Ba2ScZrO6 [#225] by DFT (r2SCAN) → density ρ 5.682 g/cm^3, mean nearest-neighbour distance 2.270 Å, cell parameter a 8.399 Å, mean Zr-site bond distance (CN = 6) 2.093 Å
NbRh2Pd [P4/mmm] by DFT-PBEsol → lowest Γ-point phonon frequency excluding acoustic modes (imaginary reported as negative) 119.5 cm-1, 300 K lattice-scattering resistivity in the basal plane 16.96 uOhm cm, ρ_ph(300 K) along c 18.00 uOhm cm, λ 0.322, 300 K electron mean free path 7.470 nm
Mg5STe4 [#160] by HLE17 → hole eff. mass (directional harmonic avg.) 0.657 m_e
BaHN [#107] by hybrid DFT (HSE06) → ΔE_f -0.65 eV/atom; vs observed: BaHN (Fm-3m): formation enthalpy -0.778 eV/atom (298 K)
CuAgAl2Se4 [I-4] by DFT-PBEsol → ΔE_f -0.58 eV/atom
ZrTiPt2Si2 [#115] by DFT-PBEsol (remark: doubtful) → mean clamped-ion dielectric constant 17.26, zero-frequency electronic refractive index (directional average) 4.155
CuAg2C3N3S3 [#8], (001) in-plane biaxial strain of +2.4% by DFT (r2SCAN) → total energy per atom referenced to zero strain 3.075 meV per atom, average of the two in-plane principal stresses (tension taken as positive) 0.976 GPa
α-Pt2Si by DFT (r2SCAN) → average DOS within approximately ±0.2 eV of the Fermi level 0.236 states/eV per atom, average band velocity magnitude at E_F 11.15 10⁵ m/s
HfIr2Si2 [#139] by optB88-vdW → mean atomic volume 15.7 Å3/atom
Y6ZnAg [I4/mmm] by optB86b-vdW → calculated band-gap energy 0.00 eV
LuLaO2 [R-3m] by r2SCAN+rVV10 → ΔE_f -3.21 eV/atom
CaAl2Te4 [P4/nbm], +0.5% biaxial strain in the (001) plane by ωB97X → calculated E_g (direct) 6.188 eV